First-principles data

4H-SiC, P substituting for Si neighboring F in an interstitial position (P_Si–F_i), 4H polytype, charge +1, spin 1/2, on the quasi-cubic site of Si, about C1 symmetry, nucleus: Si with 4 C at 1.87 to 1.89 Å, 4.39 Å from the atom with the most spin by PBEsol on HSE06 geometries (remark: this charge is never the stable one; the isotropic part lacks core polarization) → isotropic ²⁹Si hyperfine coupling a -15.8 MHz, axial ²⁹Si hyperfine coupling b (A∥ = a + 2b) -3.04 MHz
Si, substitutional Sn neighboring Cu in an interstitial position (Sn_Si–Cu_i), charge 0, spin 1/2, about C2v symmetry, nucleus: Si with 4 Si at 2.35 to 2.36 Å, 4.8 Å from the atom with the most spin, mean of 2 alike by PBEsol on HSE06 geometries (remark: probably depends on the cell's size; the isotropic part lacks core polarization) → isotropic ²⁹Si hyperfine coupling a -68.4 MHz, axial ²⁹Si hyperfine coupling b (A∥ = a + 2b) -2.23 MHz
β-Si3N4 (P63/m), Al on Si's site next to Hf on Si's site, charge 0, spin 1/2, about Cs symmetry, nucleus: Si with 4 N at 1.71 to 1.72 Å, 1.72 Å from the atom with the most spin by DD-PBE0 on HSE06 geometries (remark: the isotropic part lacks core polarization) → isotropic ²⁹Si hyperfine coupling a 25.1 MHz, axial ²⁹Si hyperfine coupling b (A∥ = a + 2b) 0.36 MHz
α-quartz SiO2 (P3_221, no. 154), F substituting for O neighboring S substituting for O (FO–SO), charge 0, spin 1/2, about C1 symmetry, nucleus: Si with 2 O at 1.62 to 1.64 Å and 1 S at 2.11 Å, with the most spin by r²SCAN on HSE06 geometries (remark: this charge is never the stable one; the isotropic part lacks core polarization) → isotropic ²⁹Si hyperfine coupling a -1088 MHz, axial ²⁹Si hyperfine coupling b (A∥ = a + 2b) -59.0 MHz